Within DFT-PBE, a 2D sheet of MoSe2 is found to have a work function of 5.1 eV.
Within PBE+D3(BJ), K5LiSe3 (space group P-62m, No. 189) is found to have a conduction-band effective mass of 0.30 m_0.